Q: What does r²SCAN give for La2RhIr3P4 (P-4m2, No. 115)?
A: The hydrostatic bulk modulus is 175 GPa.